Calculated properties

[rev-vdW-DF2] otherwise H-passivated (110) surface of Si, band of the wag of SiH2 bonded to Cl and Si (one mode per cell) at the reacting site after the step SiH2Cl2(g) → SiH2Cl* + Cl* (at two bonded surface atoms (bare Si and bare Si)), simulation cell of 1.3 nm² (remark: not checked against measurements; the product may have lower forms): IR intensity per cell from the dynamic dipole normal to the surface = 95 km/mol
[DFT (PBEsol)] SiO2(101) (α-cristobalite, 4.9 single silanols/nm²), band of the O-H stretch of weakly hydrogen-bonded OH bonded to Si (one mode per cell) at the reacting site after the step O-H* + Hf(OMe)4 → O-Hf(OMe)3* + MeOH, simulation cell of 1.6 nm² (remark: not checked against measurements; the product may have lower forms; rough, from few k-points): infrared band strength per cell, summed over the two in-plane axes = 380 km/mol
[rev-vdW-DF2] (0001)-oriented β-Si3N4 with 6.0 NH2 and 6.0 NH surface species per nm², band of the bend of NH bonded to two Si (the higher in wavenumber of 2 such; 2 modes per cell) at the reacting site before the step N-H* + MoCl5 → N-MoCl4* + HCl, simulation cell of 1.5 nm² (remark: not checked against measurements): IR intensity per cell from the dynamic dipole normal to the surface = 21 km/mol
[rev-vdW-DF2] hydroxylated α-Al2O3(0001) with a bridging OH density of 15.3 nm⁻², band of the bend of OH bonded to two Al and Hf (the lower in wavenumber of 2 such; 2 modes per cell) at the reacting site before the step O-H* + O-HfCl3* → (O)2HfCl2* + HCl (earlier: HfCl4 binds at O-H and loses Cl as HCl), simulation cell of 1.4 nm² (remark: not checked against measurements): IR intensity per cell from the dynamic dipole normal to the surface = 5.5 km/mol